Computed values

SrTiO$_3$ with the perovskite structure, (001) film at +0.5% biaxial strain, space group Ima2, pseudocubic axes a ≤ b by DFT (LDA) (remark: the same calculation in PBEsol on the r2SCAN+rVV10 structure missed its lab check; its symmetry isn't settled) -> electronic dielectric constant along a 6.27, ε$_∞$ along b 6.27, ε^∞_cc 6.33
anatase TiO2, (101) film at +0.5% biaxial strain, space group C2/m, the ideal anatase cell's axes by DFT (LDA) (remark: the same calculation in PBEsol on the r2SCAN+rVV10 structure missed its lab check) -> electronic dielectric constant along a 6.95, ε$_∞$ along b 6.85, ε^∞_cc 6.30
Ruddlesden-Popper Sr2TiO4, (001) film at +3% biaxial strain, space group Aea2, the ideal Ruddlesden-Popper cell's axes a ≤ b by DFT-PBEsol (remark: the same calculation in PBEsol on the r2SCAN+rVV10 structure missed its lab check; functionals give different space groups) -> electronic dielectric constant along a 4.85, ε$_∞$ along b 4.85, ε^∞_cc 4.77
perovskite SrTiO3 with 3 Ba for Sr in 8 formula units, one quasi-random cell, stress-free, space group Cm, pseudocubic axes a ≤ b ≤ c by DFT (LDA) (remark: the same calculation in PBEsol on the r2SCAN+rVV10 structure missed its lab check) -> electronic dielectric constant along a 6.35, ε$_∞$ along b 6.32, ε^∞_cc 6.32
(001)-oriented TiO$_2$/GeO$_2$ superlattice in the rutile structure, cation planes per layer: 3/1, stress: zero, SG Amm2, axes: ideal rutile with a ≤ b by DFT-PBEsol (remark: the same calculation in PBEsol on the r2SCAN+rVV10 structure missed its lab check) -> electronic dielectric constant along a 6.27, ε$_∞$ along b 6.27, ε^∞_cc 7.56
rutile-phase TiO$_2$ containing 1 Pb and 2 Ta in place of Ti atoms per 8 formula units, stress-free Cm structure, most stable atomic arrangement found, ideal rutile cell setting (a ≤ b) by DFT (LDA) (remark: the same calculation in PBEsol on the r2SCAN+rVV10 structure missed its lab check) -> electronic dielectric constant along a 5.96, ε$_∞$ along b 5.96, ε^∞_cc 7.25
Hf-substituted anatase TiO$_2$ (1 Hf on Ti sites per 8 formula units), sp. gr. P-42m, zero applied stress, in the ideal anatase basis with b ≥ a by DFT (LDA) (remark: the same calculation in PBEsol on the r2SCAN+rVV10 structure missed its lab check) -> electronic dielectric constant along a 6.53, ε$_∞$ along b 6.53, ε^∞_cc 5.91
8-formula-unit perovskite SrHfO$_3$ cell containing 1 Mg in place of Hf and 1 vacant O site, minimum-energy configuration among those sampled, fully optimized, P1 symmetry, a ≤ b ≤ c in pseudocubic notation by PBEsol on r²SCAN+rVV10 geometries (remark: this method missed its lab check) -> electronic dielectric constant along a 4.32, ε$_∞$ along b 4.29, ε^∞_cc 4.30
perovskite CaTiO$_3$:Ta,N (1 Ta_Ti + 1 N_O per 8 f.u.), minimum-energy configuration among those sampled, fully optimized, P1 symmetry, a ≤ b ≤ c in pseudocubic notation by DFT-PBEsol (remark: the same calculation in PBEsol on the r2SCAN+rVV10 structure missed its lab check) -> electronic dielectric constant along a 6.14, ε$_∞$ along b 6.19, ε^∞_cc 6.54
perovskite BaTiO3, (110) film at +2% biaxial strain, space group Cm, pseudocubic axes a ≤ b by DFT (LDA) (remark: the same calculation in PBEsol on the r2SCAN+rVV10 structure missed its lab check) -> electronic dielectric constant along a 6.05, ε$_∞$ along b 6.03, ε^∞_cc 5.77
rutile TiO$_2$ supercell (8 formula units) with 6 Ge substituting for Ti, Imm2, one SQS realization at zero stress, a ≤ b in the ideal rutile setting by DFT (LDA) (remark: the same calculation in PBEsol on the r2SCAN+rVV10 structure missed its lab check) -> electronic dielectric constant along a 4.96, ε$_∞$ along b 4.96, ε^∞_cc 5.52
(100)-oriented TiO$_2$/GeO$_2$ superlattice in the rutile structure, 1 and 1 cation planes in turn, stress-free, space group Cmmm, the ideal rutile cell's axes by DFT (LDA) (remark: the same calculation in PBEsol on the r2SCAN+rVV10 structure missed its lab check) -> electronic dielectric constant along a 5.48, ε$_∞$ along b 5.48, ε^∞_cc 6.74